BN (boron nitride), diffusion of interstitial Ni, zinc-blende, neutral charge state | r²SCAN (remark: this method missed its lab check) | 3D migration barrier: 1.31 eV
Al2O3 (aluminum(III) oxide) in R-3c, diffusion of interstitial Fe, corundum, 3+ charge state, unpaired electrons: 1 | r²SCAN (remark: 1 of the search's elastic bands or relaxations gave no result, which could hide a lower path; If the spin changes on the way, to 3 unpaired electrons, the barrier in r2SCAN in the smaller cell could be as low as 3.35 eV; If the spin changes on the way, to 5 unpaired electrons, the barrier in r2SCAN could be as low as 2.87 eV; In HSE06 the form with 5 unpaired electrons is 0.38 eV lower, and its own barrier is 2.80 eV) | barrier to migration in the [0 0 1] direction: 3.75 eV | upper bound for the barrier height of long-range 3-D migration: 3.83 eV
BeO (beryllium monoxide) in P6_3mc, diffusion of interstitial Ni, wurtzite, 2+ charge state, unpaired electrons: 2 | HSE06 | barrier to migration along the (0 0 1) plane: 1.27 eV
SnO2 (tin(IV) oxide), diffusion of interstitial Co, rutile, 2+ charge state, unpaired electrons: 3 | RPA+ on HSE06's orbitals (remark: this method missed its lab check) | ΔEm ([0 0 1] direction): 0.26 eV
CaF2 (calcium difluoride) in Fm-3m, diffusion of interstitial Co, fluorite-type, 2+ charge state, unpaired electrons: 3 | r²SCAN (remark: By the program's test, r2SCAN's top is a crossing of two electronic states, and not a smooth saddle) | 3D migration barrier: 2.58 eV
BAs (boron monoarsenide), diffusion of interstitial C, zinc-blende, neutral charge state, unpaired electrons: 2 | RPA+ on r²SCAN's orbitals (remark: If the spin changes on the way, to 0 unpaired electrons, the barrier in r2SCAN could be as low as 0.84 eV; If the spin changes on the way, to 0 unpaired electrons, the barrier in HSE06 could be as low as 0.78 eV; this method missed its lab check) | 3D migration barrier: 0.99 eV
ZnO (zinc monoxide), Zn vacancy diffusion, wurtzite, 2- charge state | HSE06 (remark: not checked against measurements) | migration barrier for the second-shortest hop (3.24 Å): 1.08 eV
ZnTe, Li migration by the interstitial mechanism, zinc-blende, charge +1 | RPA+ on HSE06's orbitals (remark: this method missed its lab check) | 3D migration barrier: 0.34 eV